At the HSEsol level, the orthorhombic ZrNb<sub>2</sub>C<sub>2</sub>(100) surface [Immm] (thickness t = 9.7 Å) shows a density of states within about 0.2 eV of the Fermi level of 0.308 states/eV per atom.